Computed values

Q: What does harmonic transition-state theory on RPBE//rev-vdW-DF2 give for the reaction SiBrI* → SiI* + Br* on Si/Ti-terminated C54-TiSi2(131) (axes a < b < c) (remark: a bond is so stretched that an adsorbate may be little more than its pieces; further bonds break past the saddle)?
A: The log10 of the rate constant of the forward reaction in s⁻¹ at 200 °C is 12.1, the log10 of the rate constant of the forward reaction in s⁻¹ at 300 °C is 12.2 and the log10 of the rate constant of the forward reaction in s⁻¹ at 400 °C is 12.2.

Q: What does DFT-HSE06 give for the complex formed by substitutional yttrium on the zirconium site and substitutional fluorine on the oxygen site in ordered Hf0.5Zr0.5O2 (No. 7) (polar orthorhombic phase, Hf and Zr in alternate (001) planes, charge +1, spin 1/2, on the O site with 1 Hf and 2 Zr at a mean 2.11 Å, about C1 symmetry, nucleus: Y with 1 F at 2.20 Å and 6 O at 2.20 to 2.37 Å, part of the defect, 2.37 Å from the atom with the most spin) (remark: a lower, rearranged state exists)?
A: The Voronoi atomic spin population ρ is -0.002 electrons and the d contribution to the site's PAW-sphere spin magnetisation is -0.003 electrons.

Q: What does DFT-r2SCAN give for interstitial C near the interface of SiO2 on 4H-SiC(11-20) (0.7 Å into the 4H-SiC from interface 2, bonded to 1 C + 3 Si at charge +2, bonded to 1 C + 3 Si at charge -2) (remark: one site in one model; shallow levels aren't counted; includes a wider rearrangement of the stack; the defect moves or rebonds away from this site; its depth differs with its charge)?
A: The trap charge state in equilibrium with E_F at E_v of 4H-SiC is 1 e and the stable charge q for a Fermi energy at the 4H-SiC conduction-band edge is -2 e.

Q: What does r²SCAN+rVV10 give for a surface Al atom (bonded to 3 O, and to Cl of the adsorbate; 1.7 Å below the adsorbate-free surface's top heavy atom) beside reacted SiH2Cl2 (split into ClH3OSi (with OH from the slab, with no bond to the surface) and Cl (on Al)) on α-Al2O3 with a hydroxylated (0001) facet carrying terminal OH at 5.1 nm⁻² and bridged OH at 5.1 nm⁻² (coverage 0.73 per nm²) (remark: other products may be lower)?
A: The min. Al-O bond distance is 1.72 angstrom, the maximum Al–O bond length is 1.82 angstrom and the surface–adsorbate Al–Cl bond length is 2.14 angstrom.